Computed values

Crystal  Symmetry  System  Theory  Bulk modulus [GPa]
Cu2SiSeS2  Cc  -  DFT (r2SCAN)  83
Zn2As2O7  P-1  -  DFT (PBEsol)  115
InRhFeHf  F-43m  lattice fixed to that of HfFeRhAl  DFT (r2SCAN)  284
TaZr4W5  P4/mmm  -  hybrid DFT (HSE06)  182
CaBiPO6  P312  -  DFT (PBEsol)  111
AlCoRuMo  Pmmm  -  DFT (LDA)  251
Nb2TaSi6  I212121  ordered, space group I212121, 67% unlike pairs  DFT (PBEsol)  191
Al4Co2RhRu  I4/mmm  -  BEEF-vdW  185